Q: What does HISS give for Se_O in baddeleyite-type HfO₂ (on O bonded to 3 Hf at 2.08 Å on average, magnetization 0 μB per cell at charge +4 and 1 μB per cell at charge +3, not the lowest-energy form at charge +4) (remark: it has rearranged away from the named sites; one charge is never the lowest (negative U); such values missed their lab check)?
A: The 0 K emission peak width (FWHM) for capture of a CBM electron by the +4 charge state is 0.55 eV.